Calculated properties

| crystal | symmetry | system | method | calculated band gap [eV] | experiment |
|---|---|---|---|---|---|
| Ta₂O₅ | Pmmn | +1.5% equibiaxial strain in (001) | DSH | 4.46 | unstrained Ta2O5 (phase not stated): band gap 4.0 eV (approximate) |